formula	symmetry	system	method	remark	result
Ga₂NiSe₄	#82	-	PET-OMat-S (machine-learned potential)	without LO-TO splitting	highest-frequency Γ mode without LO–TO splitting 229 cm^-1
MgPb₂S₂Se	#139	-	PET-OMAD-S (machine-learned potential)	-	V/N 24.1 Å^3/atom
GeSn	#53	uniaxially strained by +2% along [010]	HSEsol	-	energy difference ΔE with respect to the unstrained lattice 2.966 meV atom⁻¹; σ_uniaxial (tensile > 0) 1.743 GPa
Al₂LaPt₂Sc	#164	P = 4 GPa	PBEsol	-	minimum optical phonon frequency ω_min at the Γ point (imaginary modes negative) 77.62 cm^-1
Bi₄O₄Te₃	#38	same cell size and shape as Bi₄Se₃O₄	r2SCAN	-	average distance from each atom to its closest neighbor 2.455 Å; mean distance between the Te site and its first-shell neighbors 3.091 Å
W2GaC	P63/mmc	at 6 GPa	AM05	-	near-Fermi-level density of states (DOS, window half-width ≈ 0.2 eV) 0.513 states/eV per atom
strontium mononitride (SrN)	#12	-	SOGGA	-	V/N 20.7 Å^3/atom
Nb₂RhV	#40	-	r2SCAN	-	near-Fermi-level density of states (DOS, window half-width ≈ 0.2 eV) 0.728 states/eV per atom
V4NiGa	Cmmm	-	MACE-MPA-0 (machine-learned potential)	-	enthalpy of formation -0.07 eV atom⁻¹
AlCZr₃	#221	-	LDA	-	V/N 17.7 Å^3/atom
HfNbP	#189	-	PBEsol	-	enthalpy of formation -1.01 eV atom⁻¹
AgCaZn₂	#160	-	PBEsol	-	enthalpy of formation -0.19 eV atom⁻¹
BaAgGa3	I4mm	-	PBEsol	-	bulk modulus B 57 GPa
CdFr₂H₄	#139	shear strain of +5.4% between the [001] and [110] directions	PBEsol	without LO-TO splitting	highest-frequency Γ mode without LO–TO splitting 1086 cm^-1
CHf₂Mg	#160	-	HSE06	-	calculated electronic band gap 0.00 eV
ScInN2	Pmmn	-	OFR2	-	V/N 12.0 Å^3/atom
MgSe₆Zn₅	#25	-	GLLB-SC	-	calculated smallest direct gap 2.594 eV
AgGaHg₂Se₄	#121	same cell size and shape as AgCd₂GaSe₄	r2SCAN	-	average distance from each atom to its closest neighbor 2.508 Å; mean bond length between the Hg site and its 4 nearest neighbours 2.667 Å
AgLaSn	#194	-	r2SCAN	-	near-Fermi-level density of states (DOS, window half-width ≈ 0.2 eV) 0.210 states/eV per atom; Drude ħω_p (rms average over x, y and z) 1.995 eV; in-plane Drude plasma frequency 2.270 eV; intraband plasma energy for polarisation parallel to the c axis 1.278 eV; ⟨ρλ⟩ (orientational average) 66.27 10⁻¹⁶ Ω m²; ρ_0λ within the basal plane 53.86 10⁻¹⁶ Ω m²
BrIIn₂S₂	#25	-	r²SCAN+D3(BJ)	without LO-TO splitting	highest-frequency Γ mode without LO–TO splitting 331 cm^-1
AsGa₄PSb₂	#82	-	r2SCAN	-	V/N 24.9 Å^3/atom
C₂N₂VZr₃	#187	-	rev-vdW-DF2	-	near-Fermi-level density of states (DOS, window half-width ≈ 0.2 eV) 0.381 states/eV per atom
CF₂N₂Sr₂	#164	-	SevenNet-l3i5 (machine-learned potential)	-	minimum optical phonon frequency ω_min at the Γ point (imaginary modes negative) 72.45 cm^-1
CaAg2Se2	P-3m1	-	PBEsol	-	calculated electronic band gap 0.48 eV